formula; space group; case; theory; remark; result
Ba3AlSb3; Cmce, orthorhombic; -; r2SCAN with spin–orbit coupling; The undoped crystal's own electrons and holes change the coefficient by 10 μV/K or more up to 10¹⁸ per cm³ at 600 K and up to 10¹⁹ at 900 K, and the second set's often at heavier doping and lower temperature too. Those values hang on the gap, and on giving electrons and holes the same relaxation time. r2SCAN usually makes a gap too narrow. HSE06 gives these bands a gap of 0.80 eV; "intrinsic Seebeck coefficient along the b axis at room temperature 43 uV/K; intrinsic Seebeck coefficient along the b axis at 900 K 29 uV/K"
WMoS4; P-3m1; -; HSE06 with spin–orbit coupling; -; "intrinsic Seebeck coefficient along the a axis at 600 K -211 uV/K; undoped c-axis Seebeck coefficient at 600 K 213 uV/K; undoped c-axis Seebeck coefficient at 900 K 216 uV/K"
Fr2BiF6; P-3m1; -; HSE; -; "theoretical minimum direct energy gap 1.62 eV; bandgap calculated with spin–orbit coupling (SOC) 1.45 eV"
CaCuCrS3; P2_1/m, monoclinic; -; r2SCAN with spin–orbit coupling; -; m_orb(Cr) for M ∥ [1 0 0.69] -0.018 μB
SrGeO3; P-1; C on O's site, site 2i at 0.31 0.63 0.67; r2SCAN with HSE06 band edges; -; unpaired-spin count for q = 0 0.00
Y3Mg3IrCu2; P-62m, hexagonal; 193Ir Mössbauer spectroscopy; r²SCAN; -; "ΔE_Q(Ir) 0.71 mm/s; V_zz(Ir) 4.59 ×10²¹ V/m²; η of the EFG at Ir 0.00"
double perovskite NaNd2IrO6; -; 193Ir Mössbauer spectroscopy; r²SCAN; -; "ΔE_Q(Ir) 4.33 mm/s; V_zz(Ir) 28.0 ×10²¹ V/m²; η of the EFG at Ir 0.14"
FeNi2B; Pnma, orthorhombic; -; r2SCAN with spin–orbit coupling; -; "Fe orbital magnetic moment (spin quantization axis along b) 0.051 μB; iron orbital moment m_orb for S ∥ c 0.057 μB; nickel orbital moment m_orb for S ∥ c 0.017 μB"